r2SCAN meta-GGA predicts that a Ga atom (neighbours O at 1.84, 1.85, 1.86 and 1.93 Å; nearest metal Zn at 2.92 Å; 4.05 Å from the defect) at an O vacancy (charge +1; the missing O was bonded to 1 In and 2 Ga; nearest metals Ga at 1.5 Å, Ga at 1.7 Å, In at 2.4 Å, In at 3.4 Å and In at 3.7 Å) in a-InGaZnO4 (cooling rate 270 K/ps) (remark: a learned potential made the glass; this form is never the stable one in HSE06) has a s-channel spin population in the atom's projector augmented-wave sphere of 0.005 electrons, an atomic p spin population (PAW sphere) of 0.006 electrons and a n_d↑ − n_d↓ in the atom's PAW sphere of 0.002 electrons.